Computed values

| formula | symmetry | functional | E_f [eV per atom] |
|---|---|---|---|
| YTe | P63/mmc | PBE | -1.35 |